Computed values

Crystal  Case  Method  Result
gas-phase ligand exchange MoH2(EtCp)2 + Zn(C2H5)2 → MoH(C2H5)(EtCp)2 + ZnH(C2H5)  -  ωB97X-D3(BJ)  Mo-C distance (new bond in the first product) 2.24 Å; Mo-C Mayer bond order (new bond in the first product) 0.95; Hirshfeld charge on the Mo in the first product 0.41 e; Zn-H distance (new bond in the second product) 1.54 Å; Zn-H Mayer bond order (new bond in the second product) 0.94; Hirshfeld charge on the Zn in the second product 0.41 e
transition state of the gas-phase ligand exchange Mo(CH2CHCH2)Cp(CO)2 + SiH3N(CH3)2 → Mo(N(CH3)2)Cp(CO)2 + SiH3CH2CHCH2  on the S = 0 spin surface  ωB97X-D3(BJ)  Mo-C distance (breaking bond) 2.58 Å; Mo-C Mayer bond order (breaking bond) 0.86; Si-N distance (breaking bond) 1.98 Å; Si-N Mayer bond order (breaking bond) 0.58; Mo-N distance (forming bond) 2.28 Å; Mo-N Mayer bond order (forming bond) 0.48
the gas-phase ligand exchange MoO2Br2 + Ga(CH3)3 → MoO2(CH3)Br + Ga(CH3)2Br  -  ωB97X-D3(BJ)  Mo-C distance (new bond in the first product) 2.09 Å; Mo-C Mayer bond order (new bond in the first product) 1.07; Hirshfeld charge on the Mo in the first product 0.86 e; Ga-Br distance (new bond in the second product) 2.31 Å; Ga-Br Mayer bond order (new bond in the second product) 1.02; Hirshfeld charge on the Ga in the second product 0.50 e
product complex of the gas-phase protolysis MoHCp(CO)3 + HCl → MoHCl(CO)3 + CpH  singlet spin state  ωB97X-D3(BJ)  Mo-C distance (bond that the reaction breaks) 2.25 Å; Mo-C Mayer bond order (bond that the reaction breaks) 2.49; H-Cl distance (bond that the reaction breaks) 2.52 Å; H-Cl Mayer bond order (bond that the reaction breaks) 0.03; Mo-Cl distance (bond that the reaction forms) 2.52 Å; Mo-Cl Mayer bond order (bond that the reaction forms) 0.88